Simulation summary

Within r2SCAN, Zr4TiZn5 (P4/mmm) is found to have a net spin moment of 0.00 μB per atom.
Within r²SCAN shifted to the HSE06 gap with spin–orbit coupling, ScCsPo2 (#194) is found to have a n_∞ of 3.01, an optical permittivity ε_opt of 9.09, a n(589 nm) of 3.06, a static electronic birefringence of 0.369, a birefringence at 589 nm of 0.007 and a direct-transition absorption onset at α = 1 × 10⁴ cm⁻¹ of 1.06 eV.
Within r²SCAN+rVV10, Ca3Te2Se (#71) is found to have a cell volume per atom of 29.9 A^3/atom.
BiSnF5 (bismuth tin fluoride) (#15) was studied in r2SCAN, where its zz component of the Bi electric-field-gradient tensor in its principal axis system equals -15.7 ×10²¹ V/m², its η of the EFG at Bi equals 0.94, its size of the Bi NMR quadrupolar coupling C_Q equals 161 MHz, its highest nuclear quadrupole resonance frequency of bismuth equals 24.7 MHz, its zz component of the Sn electric-field-gradient tensor in its principal axis system equals -17.8 ×10²¹ V/m² and its η of the EFG at Sn equals 0.46.
Within HSE06, Sr2FeWO6 (strontium iron tungsten oxide) (#2) is found to have a calculated minimum direct band gap of 2.13 eV and a calculated E_g^SOC of 2.03 eV.
Within r²SCAN+U, La2MoO5 (lanthanum molybdenum oxide) (#87) is found to have a size of the Mo NMR quadrupolar coupling C_Q of 11.7 MHz and a highest nuclear quadrupole resonance frequency of molybdenum of 3.50 MHz.
intermetallic Y4Ni3Bi8 (#115) was studied in r²SCAN+rVV10, where its occupation n_4d per Y atom equals 2.1, its barycentre of the filled part of the Y 4d band referenced to the Fermi energy equals -2.40 eV, its occupation n_3d per Ni atom equals 9.0, its barycentre of the filled part of the Ni 3d band referenced to the Fermi energy equals -1.71 eV, its occupation n_6s per Bi atom equals 1.7 and its barycentre of the filled part of the Bi 6s band referenced to the Fermi energy equals -11.14 eV.
Ca6AgZn5 (Cmmm) was studied in r2SCAN, where its occupation n_4d per Ag atom equals 9.9, its barycentre of the filled part of the Ag 4d band referenced to the Fermi energy equals -4.94 eV, its occupation n_3d per Zn atom equals 10 and its barycentre of the filled part of the Zn 3d band referenced to the Fermi energy equals -7.16 eV.
Within r2SCAN, SrPt2Al (Pnma) is found to have a ρλ along the worst axis of 30.9 ×10⁻¹⁶ Ω m².
Ag5Br2F3 (#12) was studied in r2SCAN, where its energy above hull (E_hull) equals 0.0 meV/atom, its cohesive energy equals 2.85 eV atom⁻¹ and its mass density equals 6.86 g/cm^3.
Within r2SCAN, intermetallic LaYCo17 (#160) is found to have a ρλ along the worst axis of 19.1 ×10⁻¹⁶ Ω m² and a charge-current spin polarization P_j of 83 %.
Within r2SCAN, Cm(IO3)3 (#14) is found to have a Cm-site μ_spin magnitude (incl. SO coupling) of 6.23 μ_B.
La2Si2O7 (P21/c) was studied in r2SCAN, where its valence-band hole effective mass at an angle of 14° to the reciprocal axis c* equals 3.5 m0, its m* of holes at 14° from the a-axis equals 3.7 m0 and its hole effective mass along b equals 3.8 m0.
Within r2SCAN, intermetallic Ca2MgIn (#63) is found to have an interband contribution to ε_2 at 0.5 eV of 80, an interband contribution to ε_2 at 0.75 eV of 56, an interband contribution to ε_2 at 1 eV of 41, an interband contribution to ε_2 at 1.25 eV of 27, an interband contribution to ε_2 at 1.5 eV of 23 and an interband contribution to ε_2 at 2 eV of 11.
Cs4HBrCl2 (#10) was studied in r²SCAN+rVV10, where its average Bader volume of Cs equals 41.6 Å³, its average Bader volume of H equals 26.4 Å³, its average Bader volume of Br equals 45.6 Å³ and its average Bader volume of Cl equals 39.9 Å³.
Ag2Ga2Te3Se (C2) was studied in r²SCAN+rVV10 shifted to the HSE06 gap, where its calculated offset of the absorption onset above the band gap equals 0.17 eV, its direct-transition absorption onset at α = 10 × 10⁴ cm⁻¹ equals 2.31 eV, its coefficient of direct absorption for 589 nm light equals 6.3 per μm and its ideal PCE at 0.5 μm absorber thickness (direct transitions only) equals 28.9 %.
Within r²SCAN+U, MgMn3TiO8 (magnesium manganese titanium oxide) (#12) is found to have a B/G of 1.75, a longitudinal speed of sound of 6.75 km/s, a S-wave velocity V_S of 3.85 km/s, an average speed of sound of 4.27 km/s, a θ_D of 561 K and a lower limit of lattice thermal conductivity of 1.6 W/m-K.
In2HgTe3Se (#1) was studied in r²SCAN+rVV10, where its cell volume per atom equals 33.5 A^3/atom.
Ca2Pd3Ge (R-3m) was studied in r2SCAN, where its occupation n_4d per Pd atom equals 9.5, its barycentre of the filled part of the Pd 4d band referenced to the Fermi energy equals -3.37 eV, its occupation n_4s per Ge atom equals 1.5, its barycentre of the filled part of the Ge 4s band referenced to the Fermi energy equals -9.25 eV, its occupation n_4p per Ge atom equals 3.4 and its barycentre of the filled part of the Ge 4p band referenced to the Fermi energy equals -3.32 eV.
Within r²SCAN+U, Fe3P4O16 (#14) is found to have a density of electronic states at ε_F of 0.23 per eV per atom.
intermetallic Nb2IrPd (#123) was studied in r2SCAN, where its DOS at E_F with SOC equals 0.79 per eV per atom.
Within r2SCAN, intermetallic La5In2 (#15) is found to have a zz component of the In electric-field-gradient tensor in its principal axis system of 6.35 ×10²¹ V/m², a η of the EFG at In of 0.97, a size of the In NMR quadrupolar coupling C_Q of 119 MHz and a highest nuclear quadrupole resonance frequency of indium of 18.2 MHz.
Within r2SCAN, intermetallic Mn4Pd4Pt5 (#87) is found to have a cell volume per atom of 14.9 A^3/atom.
In2Te3 (I41md) was studied in HSE06, where its calculated minimum direct band gap equals 2.04 eV, its calculated E_g^SOC equals 1.66 eV and its calculated minimum direct band gap with spin-orbit coupling equals 1.75 eV. As measured, In2Te3 (F-43m) has a smallest direct gap of 1.14 eV (298 K). As measured, In2Te3 (sphalerite, F-43m) has a band gap of 1.04 eV.
Within r2SCAN, intermetallic Ti3Ni12Al (#123) is found to have a calculated VBM–CBM gap of 0.00 eV.
Within r2SCAN, LaAuZn11 (C2/m) is found to have an interband contribution to ε_2 at 0.5 eV of 103, an interband contribution to ε_2 at 0.75 eV of 67, an interband contribution to ε_2 at 1 eV of 45, an interband contribution to ε_2 at 1.25 eV of 41, an interband contribution to ε_2 at 1.5 eV of 36 and an interband contribution to ε_2 at 2 eV of 32.
Within r²SCAN+rVV10, CsSmCdSe3 (cesium samarium cadmium selenide) (#63) is found to have an effective mass of electrons of 0.56 m0.
Within r²SCAN+rVV10, CdLi2GeBr6 (#146) is found to have a formation energy per atom of -1.15 eV atom⁻¹.
intermetallic Ni2Ir (#164) was studied in r2SCAN, where its bare intraband plasma frequency ħω_p equals 6.78 eV, its smallest principal Drude plasma energy ħω_p equals 6.04 eV, its ħω of the lowest plasmon equals 20.37 eV, its plasmonic quality factor −ε_1/ε_2 at 633 nm equals 0.54, its solar absorptance of an opaque sample equals 26 % and its daylight transmission at 10 nm thickness equals 15 %.
VRhIrPt (Pmmm) was studied in r2SCAN, where its net spin moment equals 0.14 μB per atom.
Within r2SCAN, YCoRu2C (yttrium cobalt ruthenium carbide) (#123) is found to have an occupation n_2p per C atom of 3.3 and a barycentre of the filled part of the C 2p band referenced to the Fermi energy of -5.36 eV.
Within r2SCAN, PuZrH4 (P4/mmm) is found to have a DOS at E_F with SOC of 0.29 per eV per atom.